| compound | symmetry | system | functional | remark | result | measured |
|---|---|---|---|---|---|---|
| Cs$_2$NaScH$_6$ | - | film, in (110) orientation,, ~9 Å thick, outermost H replaced by Br | HSEsol | - | electron affinity χ 3.2 eV | - |
| ordered Ge$_{0.5}$Si$_{0.5}$O$_2$(001) surface | P$\bar{4}$2$_1$m | 11.2 Å slab | r2SCAN+D3(BJ) | - | ionisation energy 6.7 eV | - |
| HfCrN | P4/nmm | - | PBEsol+SOC | - | near-Fermi-level density of states (DOS, window half-width ≈ 0.4 eV) 0.511 states/eV per atom | - |
| Au$_2$Cu$_4$MgZn | C222 | - | r2SCAN | - | density 10.99 g/cm³; average distance from each atom to its closest neighbor 2.678 angstrom; cell length a 5.398 angstrom; b 7.629 angstrom; c-axis lattice parameter 5.415 angstrom; mean nearest-neighbour (NN) distance of zinc for a coordination number of 12 2.694 angstrom | - |
| CaRu$_2$O$_6$(11$\bar{2}$0) surface | P$\bar{3}$1m | 5.2 Å slab | r2SCAN | - | surface energy γ 0.7 J/m^2 | - |
| orthorhombic copper germanate | Pmma | cobalt atom occupying a germanium lattice site, 1 in every 6 substituted | r2SCAN+rVV10 | not the ground state; doubtful: the moment doesn't fit the electron count, so bands are partly filled on this k-mesh | total spin magnetic moment of the cell 9.286 μB; largest local magnetic moment (spin contribution) 2.862 μB | - |
| Pb$_2$UCoO$_6$ | Fm$\bar{3}$m | - | OFR2 | doubtful | atomic volume 13 Å3/atom | - |
| ordered Si$_{0.5}$Ge$_{0.375}$Sn$_{0.125}$ | Pmm2 | neutral germanium-site vacancy (site 1 of 2), cell size N$_{atoms}$ = 32 | mBJ | doubtful | total spin magnetic moment of the cell 0.365 μB; largest local magnetic moment (spin contribution) 0.193 μB | - |
| YNbSi(100) surface | P4/nmm | 7.9 Å slab | r2SCAN+D3(BJ) | - | near-Fermi-level density of states (DOS, window half-width ≈ 0.2 eV) 0.858 states/eV per atom | - |
| Ag9Cu | P4/m | - | PET-MAD-S 1.6 (machine-learned potential) | - | atomic volume 17 Å3/atom | - |
| MgHg$_5$SeTe$_5$ | P1 | neutral mercury-site vacancy (site 3 of 5), pure-element reservoirs, 36-atom supercell | N12 | doubtful: it includes the strain energy of another functional's geometry | defect formation energy 1.7 eV | - |
| Cu3V2O8 | P21/c | F substituting for O (site 1 of 4), 1 in 16 | SOGGA11 | not the ground state; doubtful: the moment doesn't fit the electron count, so bands are partly filled on this k-mesh | calculated largest energy gap near the Fermi level 1.061 eV; calculated E$_{LUMO}$ − E$_{HOMO}$ 0.000 eV | undoped Cu3V2O8 (phase not stated): band gap 2.28 eV (hydrothermal synthesis with PVP) |